Calculated properties

CrFePtPd [Pmm2] by PBEsol -> enthalpy of formation -0.1 eV/atom
SnZrS3Se [P3m1] by PBE+D3(BJ) -> enthalpy of formation -1.1 eV/atom
Co2Pd [P-3m1] by PBE -> enthalpy of formation 0.1 eV/atom
Sn2Cu3Pd3 [R-3m] by PBEsol (remark: doubtful: it includes the strain energy of another functional's geometry) -> enthalpy of formation -0.2 eV/atom
GeSSe, sheet by PET-OMat-S (machine-learned potential) -> enthalpy of formation -0.2 eV/atom
TiSSe [P-3m1] by PBE+D3(BJ) -> enthalpy of formation -1.1 eV/atom
CdSn5O6 [Pmm2] by optB88-vdW (remark: doubtful: it includes the strain energy of another functional's geometry) -> enthalpy of formation -1.3 eV/atom
Ni8CoFe3 [Pmmm] by PBEsol -> enthalpy of formation -0.1 eV/atom